Computed values

With r2SCAN, we obtain for the bcc Mo(110) / 3.6 O atoms per nm² / bcc Mo(110) junction (listed from the bottom up, close-packed rows parallel) (remark: an idealized interface) a net Bader charge per area of the O of -4.3 e/nm².

Calculations on the bcc Mo(110)–fcc Cu(111) heterointerface (interfacial O, Γ = 7.8 atoms/nm²) (lower crystal first, 11:14 ratio of surface cells, max. strain 1.7%, 4° between close-packed directions of adjacent crystals) with r2SCAN (remark: an idealized interface) yield a net Bader charge per area of the O of -8.8 e/nm².